Computed values

| formula | symmetry | system | theory | number of Ga lattice sites left unoccupied | number of N lattice sites left unoccupied | number of displaced atoms remaining (interstitial, off-site or antisite) | number of atoms that replaced another atom of the same element | final distance of the primary recoil atom from its original lattice site [Å] |
|---|---|---|---|---|---|---|---|---|
| hexagonal GaN (gallium(III) nitride) | P6_3mc, No. 186 | N PKA, wurtzite-type, 192-atom supercell at 0 K, one trajectory with recoil energy 29.7 eV, recoil atom 4-fold coordinated by Ga, moving toward one bonding partner ~3° off their bond axis, 3° from head-on with a bonding partner, polar angle 71° from c, Ga atom 1.9 Å along the launch line and 0.1 Å off it | r2SCAN molecular dynamics | 0.00 | 1 | 2 | 0.00 | 4.4 |